{"formula": "Cd5Se2Te3(100) slab", "sg": "I-4m2", "case": "4.5 Å thin film", "xc": "PBEsol+D3", "ionization energy [eV]": 5.5}
{"formula": "Mo3Se2S4", "case": "sheet", "xc": "HSE06", "ionization energy [eV]": 6.1}